Simulation summary

pristine (1-102) facet of α-Al2O3, etch step *AlF + HF(g) → *AlF-F + H (on 1 O), where F is shared with Al (HF splitting its H-F bond; once the site has reacted with 1 HF), lateral cell size: 1.22 nm² | r²SCAN+rVV10 | highest occupied level of the slab (before the step, relative to vacuum): -6.79 eV | lowest unoccupied level of the slab (before the step, relative to vacuum): -2.07 eV | highest occupied level of the slab (after the step, with any gaseous product gone, relative to vacuum): -6.67 eV | lowest unoccupied level of the slab (after the step, with any gaseous product gone, relative to vacuum): -2.00 eV
α-cristobalite SiO2(101) at a hydroxyl coverage of 4.9 nm⁻² (one OH per silanol Si), reaction O-H* + B(OMe)3 → O-B(OMe)2* + MeOH (first ligand exchange), computational cell spanning 1.63 nm^2 | r²SCAN+rVV10 | highest occupied level of the slab (after the step, with any gaseous product gone, relative to vacuum): -7.39 eV | lowest unoccupied level of the slab (after the step, with any gaseous product gone, relative to vacuum): -1.27 eV | change in the cell's outward dipole (after the step, with any gaseous product gone, from the surface before the step): 0.27 e Å
Cl-terminated Si(100)-(2×1) (one Cl per dimer atom), etch step Cl2(g) → Cl (held as an anion, near the surface but with no covalent bond to it) + Cl (on the site's own Si and its neighbour Si), with the surface's Si-Si (the named bond) parted (the first reaction of Cl2 near the Si-Si dimer bond of (*Si)2(*SiCl)SiCl; biaxially strained by -2%), lateral cell size: 1.14 nm² | r²SCAN+rVV10 (remark: its k-points omit Γ, so the gap may be too wide) | highest occupied level of the slab (before the step, relative to vacuum): -6.03 eV | lowest unoccupied level of the slab (before the step, relative to vacuum): -4.59 eV